Computed values

* Ba(N3)2 (P21/m), on the r2SCAN+D4 structure: r2SCAN (remark: of the electrons alone, at long wavelengths) refractive index 1.72, birefringence 0.313